{"compound": "HfO2(-111) (monoclinic, fluorinated, F coverage 18.3 nm⁻²)", "system": "surface Hf atom (bonded to 4 F and 4 O; 2.2 Å below the adsorbate-free surface's top heavy atom) beside intact adsorbed hexafluoroacetylacetone (enol), coverage = 0.76/nm2", "method": "r²SCAN+rVV10", "remark": "the surface is metastable, as it has a lower form; a bond of the surface opens", "shortest Hf–F bond [angstrom]": 1.93, "length of the longest hafnium–fluorine bond [angstrom]": 2.21, "shortest Hf–O bond [angstrom]": 2.09, "length of the longest hafnium–oxygen bond [angstrom]": 2.39}